Simulation summary

r2SCAN gives the (10-10) face of Mn3Cu4Ge2 in P-62m, #189 (d_slab = 12.0 Å) a net spin moment of 1.27 μB/atom.
HSE06 gives Sb_Bi in CaCuBi in P4/nmm, #129 (substituted fraction x = 1/8) a ΔE_sub of -0.49 eV.
r2SCAN predicts that RbNa2Au3Sb2 in R-3m, #166 has a volume per atom of 27.3 Å^3/atom.
LDA gives Si_i^{×} in Y3NiIn3Si2 in P31m, #157 (27-site supercell, all Δμ = 0 relative to the elemental phases) (remark: doubtful: it includes the strain energy of another functional's geometry) a formation enthalpy of 1.66 eV.
PBEsol gives Ge_Si (site 1 of 3) in Co2Ni3Si10 in I4/mmm, #139 (with 2.5% germanium) a density of states N(E) averaged over approximately E_F ± 0.4 eV of 0.185 states/eV per atom.
r2SCAN+D3(BJ)-ATM predicts that V2Ti2O7 in C2/m, #12 has a maximum local spin moment of 1.628 μB.
r2SCAN+D3(BJ) gives a freestanding sheet of GaSF in Pnnm, #58 (3-layer) a VBM depth below vacuum of 8.73 eV.
HSE06 gives HfPd2Au6 in C2/m, #12 (remark: doubtful: it includes the strain energy of another functional's geometry) an enthalpy of formation of -0.37 eV atom⁻¹.